Simulation summary

compound	case	functional	remark	intensity-weighted ⟨ν̃_harm⟩ [1/cm]
bare α-quartz SiO$_{2}$(0001), closed by siloxane bridges	band of the rock of CH3 bonded to Si (the highest in wavenumber of 3 such; 3 modes per cell) at the reacting site after the step SiMe3(NMe2) → SiMe3* + NMe2*, lateral cell size 1.4 nm²	PBEsol	such values missed their lab check in r2SCAN+rVV10; the product may have lower forms	832